With transition-state theory with Eckart tunneling on r2SCAN-D4//ωB97X-D3(BJ), we obtain for the formation of MoO(SiH$_2$ClO)ClF$_2$ from MoO$_2$F$_2$ and SiH$_2$Cl$_2$ via gas-phase addition (remark: not checked against measurements; may be far slower at low pressure) a log10(k$_∞$/cm³ molecule⁻¹ s⁻¹) at 100 °C of -21.9, a log10(k$_∞$/cm³ molecule⁻¹ s⁻¹) at 200 °C of -20.4, a log10(k$_∞$/cm³ molecule⁻¹ s⁻¹) at 300 °C of -19.5 and a log10(k$_∞$/cm³ molecule⁻¹ s⁻¹) at 400 °C of -18.8.
Calculations on C$_2$H$_4$ on Si-CH$_3$-terminated α-cristobalite SiO$_2$(101) (4.9 Si-CH$_3$ per nm²) (non-dissociative adsorption, θ = 0.61 nm⁻²) with ωB97M-V//r2SCAN+rVV10 (remark: not checked against measurements) yield a ΔE$_{ads}$ (negative means binding) of -0.22 eV.
Calculations on gaseous TiCl3(NH3)⁺ (singlet, cation of: amminetrichlorotitanium) with ωB97X-D3(BJ) yield a Ti–Cl distance (center to ligand) of 2.119 angstrom, a Ti–N distance of 2.109 angstrom, an angle subtended at Ti by two Cl atoms of 114 degrees and a Cl–Ti–N interatomic angle of 104 degrees.
Calculations on the gas-phase reaction AsMe2(hmds) → AsMe2 + hmds (hmds: bis(trimethylsilyl)amido) with a collision-limit estimate on r2SCAN-D4//PBE0-D3(BJ) (remark: not checked against measurements) yield a log10 of an upper bound on the high-pressure rate constant in s⁻¹ at 200 °C of -8.1, a log10 of an upper bound on the high-pressure rate constant in s⁻¹ at 300 °C of -3.0 and a log10 of an upper bound on the high-pressure rate constant in s⁻¹ at 400 °C of 0.5.